Computed values

Within DFT (PBEsol), La₂LuScO₆ in P6̄m2 (cell parameters taken from Y₂LuScO₆) is found to have a mean distance to the nearest neighbour of 2.105 Å and a mean distance from the La site to its 6 nearest neighbours of 2.327 Å.
Within DFT (r2SCAN), GdFeO3-type BaZrS₃ (+3% biaxial (100) strain at constant perpendicular cell length) is found to have a mean distance to the nearest neighbour of 2.690 Å, a shortest distance from Ba to its first shell of neighbours of 3.240 Å and a longest distance from Ba to its first shell of neighbours of 3.417 Å.
Within DFT (PBEsol), a 2D form of GeBrI (both in-plane lattice constants changed by +1.5%) is found to have a mean distance to the nearest neighbour of 2.873 Å, a height between the outermost atoms of 3.256 Å, a shortest distance from I to its first shell of neighbours of 2.979 Å and a longest distance from I to its first shell of neighbours of 2.979 Å.
GaVS₂Se₂ in P2/m (applied [010]–[100] shear of +5.4%) was studied in PBE+D3(BJ), where its mean distance to the nearest neighbour equals 2.415 Å, its shortest distance from V to its first shell of neighbours equals 2.341 Å and its longest distance from V to its first shell of neighbours equals 2.486 Å.
ordered CsCl₀.₂Br₀.₈ in I4/m (applied [100]–[001] shear of +1.5%) was studied in DFT (PBEsol), where its mean distance to the nearest neighbour equals 3.516 Å, its shortest distance from Cs to its first shell of neighbours equals 3.475 Å and its longest distance from Cs to its first shell of neighbours equals 3.624 Å.
Within rVV10, NiGeSe₂ in P4mm (cell parameters taken from PbGeSe₂) is found to have a mean distance to the nearest neighbour of 2.646 Å and a mean distance from the Ni site to its 4 nearest neighbours of 2.587 Å.
TiS₂ in P3̄m1 (+2.4% strain along [11̄00], no Poisson relaxation) was studied in PBE+D3(BJ), where its mean distance to the nearest neighbour equals 2.413 Å, its shortest distance from S to its first shell of neighbours equals 2.413 Å and its longest distance from S to its first shell of neighbours equals 2.431 Å.
Within DFT (PBE), CdIn₂Se₄ in Fd3̄m (cell parameters taken from CdIn₂S₄) is found to have a mean distance to the nearest neighbour of 2.576 Å and a mean distance from the Se site to its 4 nearest neighbours of 2.637 Å.
Within DFT (PBE), ordered Ta₀.₂₅Nb₀.₇₅N in Pmm2 (+3% strain along [010], no Poisson relaxation) is found to have a mean distance to the nearest neighbour of 2.251 Å, a shortest distance from Ta to its first shell of neighbours of 2.246 Å and a longest distance from Ta to its first shell of neighbours of 2.247 Å.
ordered InAl₀.₅Ga₀.₅O₃ in R3 (-3% biaxial (0001) strain at constant perpendicular cell length) was studied in DFT (PBE), where its mean distance to the nearest neighbour equals 1.937 Å, its shortest distance from Ga to its first shell of neighbours equals 1.930 Å and its longest distance from Ga to its first shell of neighbours equals 2.073 Å.
Within DFT (PBEsol), RuIr in P4/mmm (applied [001]–[110] shear of +1.5%) is found to have a mean distance to the nearest neighbour of 2.666 Å, a shortest distance from Ir to its first shell of neighbours of 2.666 Å and a longest distance from Ir to its first shell of neighbours of 2.707 Å.
Within DFT (PBE), a 2D form of Mo₃S₄Se₂ is found to have a mean distance to the nearest neighbour of 2.439 Å, a height between the outermost atoms of 3.297 Å, a lattice constant a of 3.227 Å, a lattice constant b of 16.75 Å and a mean distance from the Mo site to its 6 nearest neighbours of 2.456 Å.